Calculated properties

| formula | system | method | remark | base-10 logarithm of the uptake rate on H-passivated SiGe divided by that on SiO2 at 150 °C | base-10 logarithm of the uptake rate on H-passivated SiGe divided by that on SiO2 at 250 °C | base-10 logarithm of the uptake rate on H-passivated SiGe divided by that on SiO2 at 350 °C |
|---|---|---|---|---|---|---|
| Si0.5Ge0.5(100)-(2×1), with one H on each dimer atom versus amorphous SiO2 with 4.1 OH per nm² | initial uptake of (cyclopentadienyl)tris(dimethylamido)hafnium with no inhibitor, precursor at 10 Pa | transition-state theory on HSE06-D3(BJ)//r2SCAN+rVV10 (no better than guessing on published processes) | r2SCAN+rVV10 missed its lab check on sticking probabilities; first steps on ideal surfaces, not a film's selectivity; one patch of a glass that a learned potential made; the slab has a lower form; this approach missed its lab check on selectivity | -1.3 | -2.3 | -2.9 |